First-principles data

* OH-terminated α-cristobalite SiO2(101) with 4.9 single Si-OH groups per nm², band of the O-H stretch of weakly hydrogen-bonded OH bonded to Hf and Si (one mode per cell) at the reacting site after the step O-HfCl3* + N2H4 → O-HfCl2(NHNH2)* + HCl (earlier: HfCl4 binds at O-H and loses Cl as HCl), computational cell 1.6 nm² in area: PBEsol (remark: not checked against measurements; the product may have lower forms; rough, from few k-points) IR intensity per cell summed over both in-plane directions 400 km/mol